Computed values

HSE predicts that an O vacancy near the interface of SiO2 on relaxed Si0.5Ge0.5(001) (0.0 Å into the a-SiO2 from interface 1) (remark: one site in one model; one charge is only metastable; this method missed its lab check) has a transition level above valence band of Si0.5Ge0.5 (0/-1) of 3.38 eV, a transition level above valence band of Si0.5Ge0.5 (0/-2) of 2.28 eV and a transition level above valence band of Si0.5Ge0.5 (-1/-2) of 1.18 eV.